We ran r²SCAN+rVV10 on lithium cobalt oxide (LiCo2O4) (space group Fd-3m) and found that its net spin moment is 0.14 Bohr magnetons per atom.